First-principles data

Q: What does r2SCAN+U give for Np3O12Tl2Zn (space group P-1)?
A: The energy above hull is 99 meV/atom and the density is 7.16 g/cm³.